First-principles data

| crystal | case | functional | remark | log10 of the reaction probability per collision from the gas (300 °C, if the layer doesn't block it) |
|---|---|---|---|---|
| the reaction MoCp2Cl2* → MoCp2Cl* + Cl* on Mo(110) precovered with 11.4 O per nm² | 1.75 nm² cell | harmonic transition-state theory on optB88-vdW//rev-vdW-DF2 | the same calculation in rev-vdW-DF2 missed its lab check on clean surfaces' barriers; the layer has a lower arrangement that the search missed; the barrier may be far too high, as the path may not begin at the reactant's lowest pose; the layer rearranges into a higher form than its reference, and a lower one may exist; any barrier to entering the layer is left out; no saddle was found on the path; may be too fast, as any rise to the separated fragments isn't counted | 0.0 |
| reaction Ru(EtCp)(dmpd)* → Ru(CH3C(CH2)CHC(CH2)CH2)(EtCp)* + H* on Ru(10-15) precovered with 11.8 H per nm² | 1.69 nm² cell, dmpd: 2,4-dimethylpentadienyl | harmonic transition-state theory on RPBE//rev-vdW-DF2 | may be too fast, as any rise to the separated fragments isn't counted | -14.2 |
| Ir(CH<sub>2</sub>CHCH<sub>2</sub>)(CO)<sub>3</sub>* → Ir(CH<sub>2</sub>CHCH<sub>2</sub>)(CO)<sub>2</sub>* + CO* on NH-precovered Ir(111) (5.6 NH/nm²) | simulation cell of 1.61 nm² in the surface plane | harmonic transition-state theory on RPBE//rev-vdW-DF2 | the layer has a lower arrangement that the search missed; the layer rearranges into a higher form than its reference, and a lower one may exist; the search may have missed a lower arrangement of the layer; may be too fast, as any rise to the separated fragments isn't counted | -4.4 |